crystal, symmetry, case, functional, remark, mean electron effective mass [m_e]
GaAlPSb, Cm, -, GGA-PBEsol, doubtful: the gap is so narrow that the bands may be inverted, 0.21
Ga₃SeS₂, Cm, "two-dimensional (2D) nanosheet, 2 layers thick", rVV10, -, 0.17
Ba₂SnTeS₆, Pmn2₁, -, mBEEF, -, 0.61
AlIn₃Se₁₀, P1, -, rev-vdW-DF2, -, 0.26
BaAg2F12, P-4m2, -, r2SCAN+D3(BJ), -, 0.91
InGa₂AlO₆, R3̄, -, HSE, -, 0.29
PtGaS, P2₁, -, r²SCAN, doubtful, 0.54
CsLiCu₂Br₄, I222, -, GGA-PBEsol, -, 0.54
LiTaIrAl, F-43m, -, GGA-PBEsol, -, 0.32
LiLuNiGe, F4̄3m, -, GGA-PBEsol, -, 0.55
InGa₂As₂Sb, Cm, -, r²SCAN, doubtful: the gap is so narrow that the bands may be inverted, 0.02
GaAl2P2Sb, I-4m2, -, GGA-PBEsol, -, 0.35
ScCuOS, R3̄m, -, r²SCAN, -, 1.33
Tl₄Ga₄S₆TeSe, Cm, -, optB88-vdW, -, 0.32
Ba₂Sr₂SeTe₃, Cmmm, -, HLE17, doubtful, 0.47
zirconium(IV) selenide (ZrSe₂), R3̄m, "two-dimensional (2D) nanosheet, 1 monolayer", r2SCAN+D3(BJ)-ATM, -, 0.41
zinc metatitanate (ZnTiO₃), Cmc2₁, -, r²SCAN, doubtful, 2.23
Sr₄LiAg₃Te₄F₄, I4̄2m, -, GAM, -, 0.24
MgAg₂SiTe₄, I4̄2m, -, SCAN, -, 0.13
Pb₂SeO₄F₂, C2/c, -, LDA, -, 0.80
AlAsSiS, P3m1, "sheet, 2 layers", r2SCAN+D3(BJ), -, 0.69
HfZr₂S₂Se₄, Cm, -, HSE06+D3(BJ), doubtful, 0.55
Na₂AlScTe₄, P2/m, -, r²SCAN, doubtful: the gap is so narrow that the bands may be inverted, 0.35
ZrTi3Ni4In2Sb2, C2, -, GGA-PBEsol, doubtful, 0.63
BaZrNb₂O₈, P3̄m1, -, r2SCAN+D3(BJ)-ATM, -, 0.98
ScSbSeTe₂, C2/m, "two-dimensional (2D) nanosheet, 1 monolayer", rVV10, -, 0.49
Ga2SnI6, R3, "sheet, 2 layers", HSE06+D3, doubtful, 0.42
Sc₂Ag₂HfZrS₈, C2/m, -, MGGAC, -, 0.47
Hf₂TiSiC₄, P3m1, -, r²SCAN, -, 0.53
CsMgInAs₂, C2/m, -, r²SCAN, -, 0.18
SnZnTe2, P63mc, "sheet, 2 layers", rVV10, -, 0.34
Sr₂CaI₆, C2/m, -, rVV10, doubtful, 0.59